| Formula | System | Functional | Remark | Result |
|---|---|---|---|---|
| gas-phase reaction SeH(nPr) → SeH2 + propene | - | CCSD(T)//PBE0-D3(BJ) | not checked against measurements | enthalpy of reaction at 298 K 74.3 kJ mol⁻¹ |
| the gas-phase reaction AsCl3 + NH3 → AsCl2(NH2) + HCl | - | CCSD(T)//PBE0-D3(BJ) | not checked against measurements | enthalpy of reaction at 298 K 28.9 kJ mol⁻¹ |
| the gas-phase abstraction MoF5 + SiH3 → MoF4 + SiH3F | - | ωB97M-V//ωB97X-D3(BJ) | this method missed its lab check on transition metals' reaction enthalpies | ΔH_rxn at 298 K -249.8 kJ mol⁻¹; reaction Gibbs energy ΔrG at 100 °C and 1 bar -250.5 kJ mol⁻¹; reaction Gibbs energy ΔrG at 200 °C and 1 bar -250.3 kJ mol⁻¹; reaction Gibbs energy ΔrG at 300 °C and 1 bar -249.9 kJ mol⁻¹; reaction Gibbs energy ΔrG at 400 °C and 1 bar -249.4 kJ mol⁻¹ |
| the gas-phase reaction SbH2(NEt2) → SbH3 + EtN=CHMe | - | PBE0-D3(BJ) | not checked against measurements | enthalpy of reaction at 298 K 55.3 kJ mol⁻¹; reaction entropy at 298 K and 1 bar 164 J/(mol K) |
| gas-phase reaction TiH4 + HF → TiH3F + H2 | - | r²SCAN-D4//PBE0-D3(BJ) | not checked against measurements | enthalpy of reaction at 298 K -251.4 kJ mol⁻¹ |
| gas-phase reaction Hf(NHtBu)(NMe2)3 → Hf(NH2)(NMe2)3 + Me2C=CH2 | - | r²SCAN-D4//PBE0-D3(BJ) | not checked against measurements | enthalpy of reaction at 298 K 67.7 kJ mol⁻¹ |
| gas-phase reaction AlH2(Me-amd) → AlH + HMe-amd | HMe-amd: N,N'-dimethylacetamidine, Me-amd: N,N'-dimethylacetamidinate | rev-vdW-DF2//PBE0-D3(BJ) | not checked against measurements | enthalpy of reaction at 298 K 296.6 kJ mol⁻¹ |
| gas-phase reaction Si(CH3)3(N(CH3)2) + C6H5OH → Si(CH3)3(OC6H5) + HN(CH3)2 | second reactant: a molecular model of a phenolic hydroxyl; surface modeled: an oxidised carbon mask, or a resist | PW6B95-D3(BJ)//ωB97X-D3(BJ) | not checked against measurements | ΔH_rxn at 298 K -50.6 kJ mol⁻¹ |
| the gas-phase reaction Zr(tBu)(OMe)3 → ZrH(OMe)3 + Me2C=CH2 | - | ωB97M-V//PBE0-D3(BJ) | not checked against measurements | enthalpy of reaction at 298 K 89.3 kJ mol⁻¹; G(products) − G(reactants) at 298 K and 1 bar 39 kJ mol⁻¹; G(products) − G(reactants) at 500 K and 1 bar 3 kJ mol⁻¹; G(products) − G(reactants) at 700 K and 1 bar -34 kJ mol⁻¹ |
| gas-phase reaction Al(CH3)2Cp → Al(CH3) + cyclo[CH(CH3)CHCHCHCH] | - | CCSD(T)//PBE0-D3(BJ) | not checked against measurements | enthalpy of reaction at 298 K 216.1 kJ mol⁻¹ |
| gas-phase reaction Zr(MeCp)2Me(OMe) + H2O → Zr(MeCp)Me(OH)(OMe) + MeCpH | - | PBE0-D3(BJ) | not checked against measurements | enthalpy of reaction at 298 K 25.8 kJ mol⁻¹; reaction entropy at 298 K and 1 bar 63 J/(mol K) |
| gas-phase silylation reaction SnCl4 + Si2H6 → Sn(SiH3)Cl3 + SiH3Cl | - | CCSD(T)//ωB97X-D3(BJ) | not checked against measurements | ΔH_rxn at 298 K -54.1 kJ mol⁻¹ |